Computed values

Compound, Space group, System, Method, Result
WCoPtNi, No. 47, "+1.6% biaxial strain in the (001) plane, other dimensions held", DFT-PBE, density of states within about 0.2 eV of the Fermi level 1.366 states/eV per atom; mean Fermi velocity 2.160 10⁵ m/s
ordered NbS1.5Te0.5, No. 156, -, DFT-r2SCAN, density of states within about 0.2 eV of the Fermi level 0.908 states/eV per atom